DFT results

compound; symmetry; system; method; electron affinity [eV]
In2GaPAs2; Imm2; (100) surface, 4.2 Å film; PW91; 3.67
InAl₂P₃; -; (010)-cut slab, about 12 Å thick ({110} on the underlying cubic axes), with N for the outermost P; HSE06@PBE; 4.17